Q: What does r2SCAN+rVV10 give for a gain peak (mostly the twist of CH2 bonded to C and N) in the infrared difference spectrum (after less before, reacting groups only, field normal to the surface, 20 cm-1 line width) of the step O-H* + Hf(NEtMe)4 → O-Hf(NEtMe)3* + HNEtMe on Si(100)-(2×1), with one OH and one H on each dimer, and every OH on the same side of the row (1.2 nm² cell) (remark: not checked against measurements; the product may have lower forms)?
A: The per-cell gain in infrared absorption intensity, given as that of one equally tall line is 6.7 km/mol.

Q: What does LAK on r2SCAN geometries give for an O atom (bonded to 3 Ga at 1.84 to 1.93 Å) (the higher in coupling of 2 such) in amorphous gallium-zinc oxide (5:1 Ga:Zn) (defect-free, quenched sample 3) (remark: such values missed their lab check; a learned potential made the glass)?
A: The C_Q(¹⁷O) is 5.60 MHz.

Q: What does r2SCAN meta-GGA give for the Rh-H pair (Rh on Cu's site and interstitial H) in Cu (space group Fm-3m) (108-site supercell, 1.67 Å apart, sharing 3 host neighbours, H beside 3 Cu)?
A: The shortest H-Cu interatomic distance is 1.66 Å.

Q: What does transition-state theory on r2SCAN+rVV10 give for the reaction Si-CH3 + HBr → Si-Br + CH4 of one molecule with one Si-CH3 bond in carbon-doped oxide (SiCOH) with one CH3 per Si (amorphous Si<sub>22</sub>C<sub>22</sub>O<sub>33</sub>H<sub>66</sub> model) (at one 1.84 Å bond picked as typical, with the attacked Si bonded to O at 1.62, O at 1.63, O at 1.63 and C at 1.84 Å, and the leaving C to 3 H and 1 Si at angles of 111°, 111° and 111° to the bond) (remark: not checked against measurements; the glass is a bond-switching model; no tunnelling or back reaction)?
A: The lg A at 900 °C (prefactor A in s⁻¹, incl. ZPVE contribution) is 12.4.

Task: estimate the LAK on r2SCAN geometries result for an In atom (bonded to 5 O; 3.22 Å from the defect) at two interstitial H from a split H2 (charge 0; as one H on metal and a hydroxyl; the metals nearest to either H are Zn at 1.6 Å, Zn at 2.4 Å, In at 2.5 Å, Zn at 2.6 Å and In at 2.7 Å) in amorphous In-Zn oxide (In:Zn = 2:1) (remark: such values missed their lab check, which had only other elements; a learned potential made the glass).
Answer: QCC C_Q for In-115 207 MHz

Q: What does r2SCAN meta-GGA give for an In atom (with a share of the trapped electrons; neighbours O at 2.18, 2.20, 2.30 and 2.38 Å; nearest metal Ga at 2.70 Å; 1.98 Å from the defect) at an O vacancy (charge 0; the missing O was bonded to 1 In and 3 Ga; nearest metals Ga at 1.4 Å, In at 2.0 Å, Ga at 2.3 Å, Ga at 2.6 Å and Ga at 3.5 Å) in a-In–Ga–Zn–O with cation ratio In:Ga:Zn = 1:2:1 (remark: a learned potential made the glass)?
A: The s-electron gain inside the atomic sphere vs. the same atom with no defect is 0.14.

Task: estimate the HSE06 ΔSCF on r2SCAN geometries result for an O atom (neighbours Zn at 1.97 Å (which has 4 O), Zn at 2.02 Å (4 O), Zn at 2.04 Å (4 O), In at 2.22 Å (6 O)) in amorphous indium-zinc oxide (1:3 In:Zn) (defect-free, quenched sample 5) (remark: not checked against measurements; a learned potential made the glass).
Answer: O 1s core-level binding energy shift relative to the O average in the defect-free film 0.37 eV

Task: estimate the r2SCAN meta-GGA result for an O atom (bonded to 1 In, 1 Ga and 1 Zn; 3.60 Å from the defect) at an O vacancy with one H 3.5 Å away (charge -1; as H on metal; the missing O was bonded to 2 In and 1 Zn; the metals nearest to the vacant site are In at 1.6 Å, Zn at 1.7 Å, Zn at 1.8 Å, In at 3.6 Å and Zn at 4.0 Å) in a-In–Ga–Zn–O with cation ratio In:Ga:Zn = 2:1:2 (remark: such values missed their lab check; a learned potential made the glass; metals trap two of the electrons, and in HSE06 such forms are almost never as stable as charge +1).
Answer: C_Q(¹⁷O) 4.43 MHz and asymmetry parameter η of the electric field gradient tensor 0.59

Task: estimate the DFT (PBEsol) result for a triangular 6-atom Ir island on the (111) surface of Ir (space group Fm-3m) (unreconstructed, one layer high on the crystal's own sites, 6×6 cell, bounded by A steps (square microfacets)).
Answer: relaxation-induced stabilization energy 1.04 eV, average bond distance d<sub>avg</sub> within the island 2.578 Å and average height above the clean terrace 2.09 Å

Task: estimate the r2SCAN + T-matrix and Boltzmann transport result for interstitial As in monoclinic HfO2 (space group P21/c) (charge +3, no free-carrier scattering, 1e20 defects/cm³, averaged over directions) (remark: this method missed its lab check on dopants that give free carriers; the defect's scattering is probably a little low; the host's anharmonic force constants fit less well than usual).
Answer: lattice thermal conductivity κ<sub>L</sub> at 200 K 13.5 W/m·K, lattice thermal conductivity κ<sub>L</sub> at 400 K 7.56 W/m·K and lattice thermal conductivity κ<sub>L</sub> at 600 K 5.46 W/m·K

Q: What does a mean-field microkinetic model on optB88-vdW//rev-vdW-DF2 (worse than guessing on published processes) give for thermal ALD of Mo on Mo(110) from MoHCp(CO)3, then HCOOH (doses: 10 Pa for 2 s then 100 Pa for 10 s, with 5 s purges) (remark: this model missed its lab check; the model has no sink for the precursor's carbon, so any that stays limits growth; saturation is unsure, as dense layers rebuild the surface; no growth of Mo, with solid C favoured; that may be false, as this functional puts deposition too far uphill; a gap in growth may be false, as a full layer can jam in the model)?
A: The net growth per cycle of molybdenum at a deposition temperature of 300 °C is 0.00 atoms/nm² and the net growth per cycle of molybdenum at a deposition temperature of 400 °C is 0.00 atoms/nm².

Q: What does rev-vdW-DF2 give for the band of the torsion of OH bonded to Si (mixed with the torsion of OH bonded to Ge; one mode per cell) at the reacting site before the step Ge-O-H* + Hf(NMe2)4 → Ge-O-Hf(NMe2)3* + HNMe2 (earlier: GeCl4 binds at O-H and loses Cl as HCl, then H2O replaces the grafted group's Cl with OH, releasing HCl (three times)) on hydroxylated (101) face of α-cristobalite SiO<sub>2</sub> with 4.9 OH nm⁻² present as single silanols (1.6 nm² cell) (remark: such values missed their lab check in r2SCAN+rVV10; less sure, as it couples to atoms that were held)?
A: The harmonic wavenumber is 512 cm^-1.

Q: What does r2SCAN with HSE06 band edges give for an Ir<sub>Zn</sub> center in ordered Mg<sub>0.125</sub>Zn<sub>0.875</sub>Se (space group F-43m) (an ordered alloy, on the 4b site with 4 Se neighbours at a mean 2.47 Å) (remark: such peaks were too low in GaN)?
A: The photoluminescence peak energy for radiative recombination of a conduction-band electron with the defect in charge state +1 is 1.43 eV.

Q: What does LAK on r2SCAN geometries give for an O atom (bonded to 1 In and 3 Zn; 3.44 Å from the defect) at an O vacancy with one H 2.7 Å away (charge -1; as H on metal; the missing O was bonded to 4 Zn; the metals nearest to the vacant site are Zn at 1.6 Å, Zn at 1.7 Å, Zn at 1.7 Å, Zn at 2.8 Å and Zn at 3.1 Å) in amorphous indium-zinc oxide (1:5 In:Zn) (remark: such values missed their lab check; a learned potential made the glass; metals trap two of the electrons, and in HSE06 such forms are almost never as stable as charge +1)?
A: The C_Q(¹⁷O) is 1.81 MHz.

Q: What does PBEsol ΔSCF on r2SCAN+rVV10 geometries give for a surface O atom (bonded to H and 3 La; donating an H bond to Br; 0.4 Å above the adsorbate-free surface's top heavy atom) beside reacted HBr (split into Br (on La) and H (on O)) on bare hexagonal La2O3(0001) (coverage 0.83 per nm²) (remark: its lab check passed, but had no case like this; the substrate's O line converged slowly; other products may be lower; a little less sure, as it converged slowly)?
A: The XPS chemical shift of O 1s from the substrate component is 2.26 eV.

Q: What does r2SCAN meta-GGA give for the V_Al–Cl complex in V<sub>2</sub>AlC (vanadium aluminum carbide) (space group P6<sub>3</sub>/mmc) (remark: not checked against measurements)?
A: The log10 of the vacancy-to-host-atom ratio at which half of the chlorine is trapped at 100 °C is -51.9, the log10 of the vacancy-to-host-atom ratio at which half of the chlorine is trapped at 400 °C is -29.3 and the log10 of the vacancy-to-host-atom ratio at which half of the chlorine is trapped at 800 °C is -18.8.

Q: What does r2SCAN on r2SCAN+rVV10 geometries give for a surface O atom (bonded to Ga and In, and to Sn of the adsorbate; 0.3 Å below the adsorbate-free surface's top heavy atom) beside the adsorbed product of the step O-Sn(NMe2)3* + H2O → O-Sn(NMe2)2(OH)* + HNMe2 (earlier: Sn(NMe2)4 binds at O-H and loses NMe2 as HNMe2) on amorphous InGaZnO<sub>4</sub> bearing 6.9 OH groups per square nanometer (coverage 0.86 per nm²) (remark: one small patch, and a learned potential made the glass; the surface is metastable, as it has a lower form; the product may have lower forms)?
A: The ground-state partial charge on O from Bader analysis is -1.26 e and the O Bader charge (core-hole state, incl. hole charge) is -0.78 e.

Task: estimate the HISS result for the (Sn<sub>C</sub> + H<sub>i</sub>) complex in C (carbon) (space group Fd-3m) (net spin 1 μB at charge 0 and 0 μB at charge -1) (remark: the pair isn't bound at some charges; this method missed its lab check).
Answer: trap level E<sub>t</sub> − E<sub>v</sub> (0/-) 4.29 eV and trap depth E<sub>c</sub> − E<sub>t</sub> (0/-) 1.73 eV

Task: estimate the r2SCAN with semicore states result for an O atom (bonded to 4 In at 2.13 to 2.20 Å) in amorphous indium-gallium oxide (3:1 In:Ga) (defect-free, quenched sample 7) (remark: such values missed their lab check; a learned potential made the glass; the sign means little, as η is near 1).
Answer: C_Q(¹⁷O) 1.15 MHz

Q: What does r2SCAN+rVV10 give for an isolated titanium adatom on the (111) surface of silver subjected to 1.5% tensile biaxial strain (remark: not checked against measurements)?
A: The ΔE<sub>hop</sub>, easy direction is 0.027 eV.

Task: estimate the r2SCAN meta-GGA result for the (Al<sub>Zr</sub> + Hf<sub>Zr</sub>) complex in baddeleyite (zirconia) (charge -1) (remark: such values missed their lab check, which had only other elements).
Answer: Zr 3d ΔBE (initial state, defective minus perfect crystal, 2-atom average at 3.2 Å from the defect center) -0.20 eV, Zr 3d binding energy shift relative to defect-free bulk in the initial-state approximation (single atom 4.6 Å from the defect centre) -0.35 eV and Zr 3d binding energy shift relative to defect-free bulk in the initial-state approximation (single atom 5.2 Å from the defect centre) -0.34 eV

Q: What does rev-vdW-DF2//r2SCAN+rVV10 give for the reaction O-H* + SiMe3(NMe2) → O-SiMe3* + HNMe2 (first ligand exchange) on amorphous Al<sub>2</sub>O<sub>3</sub> with 7.2 OH groups per square nanometer (1.11 nm² cell) (remark: r2SCAN+rVV10 missed its lab check on barriers; one patch of a glass that a learned potential made; the barrier may be largely the molecule's release from another site; the saddle may be that of another motion)?
A: The E<sub>a</sub>, largest rise from a local minimum to a saddle point is 0.72 eV and the ΔE‡_rev, largest rise from a minimum to a saddle is 1.29 eV.

Q: What does HSE06 hybrid DFT give for a Sb<sub>Hf</sub> center in hafnon (hafnium silicate) (charge 0, spin 1/2, about D2d symmetry, nucleus: Hf with 8 O at 2.11 to 2.26 Å, 6.59 Å from the atom with the most spin, mean of 4 alike) (remark: this charge is never the stable one; the isotropic part lacks core polarization)?
A: The ¹⁷⁷Hf principal hyperfine coupling constant (smallest in magnitude) is 2.86 MHz, the principal component of A(¹⁷⁷Hf) with the second-largest magnitude is 2.89 MHz and the largest-magnitude principal value of the ¹⁷⁷Hf hyperfine tensor is 3.54 MHz.

Task: estimate the PBEsol on HSE06 geometries result for Si on Al's site next to Y on Al's site in wurtzite AlN (space group P63mc) (charge 0, spin 1/2, about C1 symmetry, nucleus: Al with 4 N at 1.86 to 1.96 Å, 2.97 Å from the atom with the most spin).
Answer: aluminum-27 nuclear quadrupole coupling eQV_zz/h 3.76 MHz and Voronoi atomic spin population ρ 0.094 electrons

Q: What does ωB97M-V/SMD//B3LYP-D4 give for the breaking of the Sn-O bond in a cluster model of SnO<sub>2</sub>, Sn(OH)<sub>3</sub>-OSn(OH)<sub>3</sub>, on reaction with H<sub>3</sub>PO<sub>4</sub> in the aqueous phase (1 further explicit water, etchant at 1 mol/L, a path on which the metal first binds the new group) (remark: this method missed its lab check; includes the metal's uptake of water; the metal may hold too few waters; forms with a further bridge, which can be much lower, were left out)?
A: The electronic energy of the post-reactive complex measured from the reactants at infinite separation is -109.1 kJ mol⁻¹.

Task: estimate the PBE0-D3(BJ)//ωB97X-D3(BJ) result for the gas-phase protolysis Sc(Me-amd)3 + HI → Sc(Me-amd)2I + HMe-amd (HMe-amd: N,N'-dimethylacetamidine, Me-amd: N,N'-dimethylacetamidinate) (remark: the same calculation in ωB97M-V missed its lab check on transition metals' reaction enthalpies).
Answer: 298 K reaction enthalpy -50.5 kJ mol⁻¹

Task: estimate the optB88-vdW//rev-vdW-DF2 result for dissociation of adsorbed SiH<sub>2</sub>Cl<sub>2</sub> into SiH<sub>2</sub>Cl* and Cl* on the Ni/Si-terminated (111) surface of NiSi at a Cl precoverage of 6.9 nm⁻² (1.16 nm² cell) (remark: the same calculation in rev-vdW-DF2 missed its lab check on clean surfaces' barriers).
Answer: barrier height from the adsorbed reactant to the transition state 1.44 eV and E<sub>TS</sub> relative to the gas-phase reactant 0.94 eV

Task: estimate the LAK on r2SCAN geometries result for an O atom (bonded to 2 In and 1 Ga at 1.86 to 2.16 Å) in a-In–Ga–Zn–O with cation ratio In:Ga:Zn = 2:3:1 (defect-free, quenched sample 6) (remark: such values missed their lab check; a learned potential made the glass).
Answer: C_Q(¹⁷O) 2.98 MHz

Task: estimate the r2SCAN+rVV10 result for Ni on Mg's site in Mg3CdTe4 (space group P-43m) (an ordered alloy).
Answer: unpaired electron count at charge +1 3, unpaired electron count at charge 0 2, unpaired electron count at charge -1 1, μ_Ni in the PAW sphere at defect charge state q = +1 1.38 μ_B, μ_Ni in the PAW sphere at defect charge state q = 0 1.37 μ_B and μ_Ni in the PAW sphere at defect charge state q = -1 0.88 μ_B

Q: What does r2SCAN meta-GGA give for the (Hf<sub>Al</sub> + V<sub>La</sub>) complex in rhombohedral lanthanum aluminate (space group R-3c) (charge -2) (remark: such values missed their lab check, which had only other elements)?
A: The La 3d binding energy shift relative to defect-free bulk in the initial-state approximation (single atom 5.6 Å from the defect centre) is -0.37 eV.

Task: estimate the r2SCAN meta-GGA result for a Ga atom (bonded to 4 O; 3.16 Å from the defect) at an O vacancy (charge 0; the missing O was bonded to 2 Ga; nearest metals Ga at 1.7 Å, Ga at 1.7 Å, Zn at 2.7 Å, Ga at 2.9 Å and Zn at 3.1 Å) in a-In–Ga–Zn–O with cation ratio In:Ga:Zn = 1:4:1 (remark: such values missed their lab check; a learned potential made the glass).
Answer: NQCC C_Q for Ga-71 -22.1 MHz and asymmetry parameter η of the electric field gradient tensor 0.31

Q: What does B3LYP-D4/C-PCM with no outer waters give for [WOCl<sub>2</sub>(OH)<sub>3</sub>]2- in aqueous media (octahedral, doublet)?
A: The W–Cl bond distance is 2.565 Å, the W–oxo bond length is 1.755 Å, the length of the shortest W–OH bond is 1.984 Å and the longest W–O(hydroxide) bond length is 2.036 Å.